Q: What does PBE0 give for hexagonal CsVCl3 (remark: not the ground state)?
A: The maximum atom-resolved spin moment is 2.642 μB.
Measurements on it find an ordered moment of 1.9 μB (CsNiCl3 type, single crystal, for V, extrapolated to 0 K).

Task: estimate the r²SCAN result for Ruddlesden-Popper Sr2MnO4 (+2.4% (100) biaxial strain) (remark: not the ground state).
Answer: net spin moment 0.4 Bohr magnetons per atom

Q: What does HSE06 give for CaPb2Te3 (Immm, No. 71)?
A: The length of lattice vector a is 4.582 angstrom, the unit-cell parameter b is 6.476 angstrom, the lattice parameter c is 13.78 angstrom, the mass density is 6.801 g/cc, the average nearest-neighbor distance is 3.223 angstrom and the avg. distance from Pb to its 6 NNs is 3.254 angstrom.

Q: What does PBEsol give for In3SbS3 (Cm, No. 8)?
A: The softest optical mode frequency at q = 0 (negative if unstable) is 15.98 cm^-1.

Q: What does r2SCAN+D3(BJ)-ATM give for Sr2AgAl (C2, No. 5)?
A: The average volume per atom is 32 A^3/atom.

Task: estimate the PBEsol result for CaCr2As2 (P-3m1, No. 164) (remark: not the ground state).
Answer: bulk elastic modulus 57 GPa

Q: What does r²SCAN give for Ca3Nb2O8 (C2/m, No. 12)?
A: The theoretical lowest direct bandgap is 4.836 eV.

Task: estimate the HSE06 result for Ca2Rh3Ni (R-3m, No. 166) (uniaxial strain ε = +1% along [1-100]).
Answer: mean density of states in a window of roughly ±0.2 eV centred on EF 0.568 states/eV per atom, strain-induced change in total energy 0.743 meV/atom and tension-positive uniaxial stress 1.414 GPa

Q: What does PBEsol give for RbPN2 (Fd-3m, No. 227)?
A: The static dielectric constant is 13.

Task: estimate the LDA result for Sn2AlNbO6 (Pmm2, No. 25).
Answer: theoretical band gap 1.1 eV

Task: estimate the r²SCAN result for Na2LiBi (P6_3/mmc, No. 194).
Answer: CBM effective mass 0.08 m0

Task: estimate the r²SCAN result for CdB2ZrS3O3 (P1, No. 1).
Answer: static dielectric constant 11

Task: estimate the PET-OMat-S+D3(BJ) (machine-learned potential) result for SrS3 (Aea2, No. 41).
Answer: softest optical mode frequency at q = 0 (negative if unstable) 30.34 cm^-1

Q: What does r2SCAN+D3(BJ) give for IrCuAl2 (Cmme, No. 67)?
A: The average volume per atom is 13 A^3/atom.

Q: What does PET-MAD-S 1.6 (machine-learned potential) give for Rb2KPdCl6 (I4/m, No. 87)?
A: The ΔHf is -1.6 eV/atom.

Task: estimate the LDA result for cubic Nb3Sn.
Answer: mean density of states in a window of roughly ±0.2 eV centred on EF 1.496 states/eV per atom

Task: estimate the PET-MAD-S 1.6 (machine-learned potential) result for HfTi2Te3H6 (Cm, No. 8).
Answer: ΔHf -0.4 eV/atom

Task: estimate the HSE06 result for Zn2SeTe (P3m1) (at 1 GPa).
Answer: theoretical band gap 1.5 eV
As measured, ZnSe0.5Te0.5 (alloy, F-43m) at ambient pressure has a band gap of 2.12 eV.

Q: What does GFN1-xTB (tight binding) give for GaIn6N2As5 (R3m, No. 160)?
A: The average volume per atom is 23 A^3/atom.

Task: estimate the WC result for AlB3N4 (P-4m2, No. 115) (uniaxial strain ε = +3% along [110]).
Answer: average volume per atom 7 A^3/atom

Task: estimate the N12 result for YTlSSe (P-6m2, No. 187) (uniaxial strain ε = -3.6% along [0001]).
Answer: mean electronic dielectric constant ε∞ 7.491, n_avg (long-wavelength limit, mean over directions) 2.737 and optical anisotropy Δn (ne − no) 0.071

Q: What does r²SCAN give for Fe2Sb2O7 (C2/m, No. 12) (remark: not the ground state)?
A: The net spin moment is 0.7 Bohr magnetons per atom.

Q: What does PET-OMAD-S (machine-learned potential) give for As4Te3 (R-3m)?
A: The softest optical mode frequency at q = 0 (negative if unstable) is 52.23 cm^-1.

Q: What does SOGGA11 give for ordered KBeAs0.25P0.75 (Imm2, No. 44)?
A: The CBM effective mass is 0.32 m0.

Q: What does HISS give for LaScSe2O2 (Aea2, No. 41) (remark: doubtful)?
A: The orientationally averaged effective hole mass (harmonic average) is 0.454 m0.

Task: estimate the PBEsol result for Cs3RbAu2HCl (Pm, No. 6).
Answer: theoretical band gap 2.0 eV

Q: What does PBEsol give for MgAl2O4 (Cmcm) (+1% uniaxial strain along [001])?
A: The static dielectric constant is 15.
As measured, unstrained MgAl2O4 (spinel, Fd-3m) has a static permittivity of 8.4 (single crystal, 298 K, at 1 MHz).

Task: estimate the HSE06 result for Sr2Pd (I4/mmm) (remark: doubtful).
Answer: mean density of states in a window of roughly ±0.2 eV centred on EF 0.523 states/eV per atom and mean Fermi velocity ⟨vF⟩ 4.951 10⁵ m/s

Q: What does PET-OMAD-S (machine-learned potential) give for Sc2AsN (P4/mmm, No. 123)?
A: The average volume per atom is 16 A^3/atom.

Task: estimate the HSE06 result for MoN (P6_3/mmc, No. 194) (uniaxial strain ε = +1% along [0001]).
Answer: softest optical mode frequency at q = 0 (negative if unstable) 119.3 cm^-1

Task: estimate the PBEsol result for LaScPt2 (Amm2, No. 38).
Answer: average volume per atom 21 A^3/atom

Task: estimate the RPA@r2SCAN result for TiZnIn2 (P4/mmm).
Answer: ΔHf -0.2 eV/atom